Calculated properties

We ran optB88-vdW on ordered Mg0.25Zn0.75S0.5Se0.5 in P3m1 (+2% uniaxial strain along [1-100]) and found that its hole mass (harmonic mean over directions) is 0.442 m_e.
When AsScSe2Te in R3m is calculated with PBE+D3(BJ) (remark: doubtful: the gap is so narrow that the bands may be inverted), the hole mass (harmonic mean over directions) is 0.130 m_e.